Calculated properties

YCu4Zn2 (I4/mmm), (101) surface, 3.9 Å film by HSE06 (remark: doubtful: it includes the strain energy of another functional's geometry) => surface energy 1.39 J/m²
LaYInGa (110) (No. 99), 13.0 Å thick by LDA (remark: doubtful: it includes the strain energy of another functional's geometry) => surface energy 1.10 J/m²
ScNi8P2 (C2/m), (001) surface, 13.4 Å film by r2SCAN+rVV10 => surface energy 2.38 J/m²
Sc5Al3 (P4/mmm), (110) surface, 8.8 Å film by PBEsol => surface energy 1.42 J/m²